SrMgAu2Sn (space group I-4m2) / HSE06 / ΔE_f -0.61 eV per atom
Ta2CSb (space group P63/mmc) / HSE06 / ΔE_f -0.42 eV per atom
KGeP (space group R3m) / PET-OMAD-S (machine-learned potential) / ΔE_f -0.32 eV per atom
Ba2AuCuAl6 (space group R-3m) / LDA (remark: doubtful: it includes the strain energy of another functional's geometry) / ΔE_f -0.27 eV per atom